Computed values

[v2-sregTM] ordered TiSe1.5Te0.5 in #187, +2.4% strain along [0001], no Poisson relaxation: DOS near EF (about ±0.4 eV) = 0.602 states/eV per atom
[MS-B86bl] Au2InBi2 in #194: E_form = -0.10 eV atom⁻¹
[r2SCAN] Cu3Ag2Sn in #38, +3.6% uniaxial deformation along [100]: first-shell Cu bond distance (max.) = 2.963 Å, strain averaged over the two transverse directions = -1.517 %
[HISS] NbS in #187, +1.5% uniaxial deformation along [1-100]: calculated energy band gap = 0.00 eV